Computed values

A (111) film of PtIn2 (about 15 Å thick) was studied in PBEsol, where its workfunction equals 4.17 eV. Within PW91, the (0001) surface of AuAg3 [P63/mmc] (4.8 Å film) is found to have a workfunction of 4.69 eV. MoPt2-type Ni₂V(001) (15.0 Å thick film) was studied in r2SCAN, where its workfunction equals 4.93 eV. NiPdGeSi(100) [No. 31] (6.8 Å thick film) was studied in r2SCAN, where its workfunction equals 4.63 eV.